Si2CN4 (Aea2), In on C's site / r²SCAN / Bader charge of the In atom (defect charge +2) 1.77 e / Bader charge of the In atom (defect charge +1) 1.55 e / Bader charge of the In atom (defect charge -1) 1.46 e / Bader charge of the In atom (defect charge -2) 0.99 e / Bader charge of the In atom (defect charge -3) 1.31 e